- K2BaSiTe4 (P-421c): r2SCAN+rVV10 ΔEf -1.10 eV/atom
- MgAl2SiC3 (Pmn21): r²SCAN electronic contribution to the dielectric constant from r2SCAN 7.27
- C10Ta5W4 (P-1), (120) face: r²SCAN E_vac − EF 3.96 eV
- CaLu2S5SeZr (P1): r2SCAN+rVV10 ΔEf -2.12 eV/atom
- Hg3P16Sn8Zn5 (C2): r2SCAN+rVV10 ρ 5.28 g/cm^3, E_hull (compound itself excluded from the hull) 19 meV per atom, atomisation energy per atom 3.14 eV/atom
- rutile-type zirconium(IV) oxide: r²SCAN surface energy weighted by Wulff facet area fractions 1.31 J m⁻², dominant facet family's share of the equilibrium crystal shape (ECS) area 43 %, equilibrium crystal shape (ECS) flatness 1, elongation of the equilibrium crystal habit 1.3, degree of sphericity of the equilibrium crystal habit 0.92, formation energy of a 5-nanometer particle -3.543 eV/atom; vs experiment: ZrO2 (amorphous): mean surface energy 0.7 J/m² (surface enthalpy, derived from experimental data)
- CrSiTb (P-62m): r²SCAN volume per atom 19.8 Å3/atom
- CdGeN4SnZn (Pc): r2SCAN+rVV10 net spin moment 0.00 μ_B/atom
- AlLiO6Ti2 (R3): r²SCAN ρ 3.90 g/cm^3, E_hull (compound itself excluded from the hull) 25 meV per atom, atomisation energy per atom 6.32 eV/atom
- CuLiS4SiZn (I-4): HSE calculated min. direct gap 3.75 eV, ρ 3.21 g/cm^3, E_hull (compound itself excluded from the hull) -3 meV per atom
- CoNNi (P4/mmm): r²SCAN ρ 7.79 g/cm^3, E_hull (compound itself excluded from the hull) 134 meV per atom, atomisation energy per atom 4.61 eV/atom, DOS(EF) 0.51 per eV per atom
- Gd3H8Lu4O8Sc (P1): r²SCAN calculated band gap 3.69 eV
- LiNbSSe (Pnma): the study of doping limits (r2SCAN+rVV10, against HSE06's band edges) n-type doping limit below the conduction band minimum 0.64 eV, p-type doping limit above the VBM -1.97 eV
- pre-perovskite PbTiO3 (I4/m): r2SCAN+U bulk modulus B 67 GPa; vs experiment: PbTiO3 (tetragonal perovskite, P4mm): bulk modulus 85.7 GPa (X-ray diffraction)
- ZnInAsSe3 (Pmn21): HSE calculated band gap 0.75 eV
- Bi4Nb10O36TcTe (P1): r²SCAN ρ 6.32 g/cm^3, E_hull (compound itself excluded from the hull) 14 meV per atom, atomisation energy per atom 5.93 eV/atom